Simulation summary

LAK on r2SCAN geometries run on amorphous InGaZnO4 of low density (5.24 g/cm³), Ga atom (bonded to 4 O; 3.40 Å from the defect) at an O vacancy holding one H (charge -1; as H on metal; the missing O was bonded to 2 In and 2 Zn; nearest metals In at 1.7 Å, Zn at 1.8 Å, In at 2.1 Å, Zn at 2.3 Å and Ga at 3.4 Å) (remark: such values missed their lab check; a learned potential made the glass; it may ionize in a larger cell; metals trap two of the electrons, and in HSE06 such forms are almost never as stable as charge +1) finished: quadrupole interaction constant C_Q of the ⁷¹Ga nucleus = 24.2 MHz
r2SCAN ΔSCF on r2SCAN+rVV10 geometries run on uncovered (0001) face of ruthenium, Cl atom (bonded to Si) of intact adsorbed SiCl2, 0.99 nm⁻² coverage (remark: not checked against measurements; at best metastable, as a reacted form is lower) finished: chemical shift of the chlorine 2p3/2 binding energy relative to chlorine bonded to silicon in SiCl2 vapour, corrected by adding the work function of the adsorbate-free surface = -2.34 eV, ΔBE_initial(Cl 2p3/2) vs. Cl bonded to Si in SiCl2(g), with Φ of the adsorbate-free surface added = -0.08 eV, Cl 2p3/2 final-state shift (screening part only) vs. Si-bonded Cl in SiCl2(g), after adding the adsorbate-free surface work function = -2.26 eV
transition-state theory on ωB97M-V//r2SCAN+rVV10 run on amorphous SiO2 with 4.1 OH per nm², reaction O-H* + Mo(cht)(CO)3 → O-Mo(CO)3(cht·H)* (Mo(cht)(CO)3 = tricarbonyl(cycloheptatriene)molybdenum) at a full inhibitor layer of bis(dimethylamino)dimethylsilane (bound by SiMe2(NMe2)2 + H* → SiC4H12N* + C2H7N; 2.1 per nm²), less one molecule per cell,, 1.45 nm² cell, gas at 10 Pa (remark: not checked against measurements; a lower path may exist; one patch of a glass that a learned potential made; the reference layer relaxed to a lower form; the slab has a lower form; with estimated vibrations) finished: Arrhenius activation energy of the reaction from the adsorbed state at 250 °C = 1.47 eV, log10 k_fwd (k_fwd in s⁻¹, adsorbed reactant) at 250 °C = -1.6, log10(k_rev/s⁻¹) at 250 °C = 3.1, base-10 logarithm of the per-site forward rate in s⁻¹ at 250 °C, assuming no reverse reaction = -7.9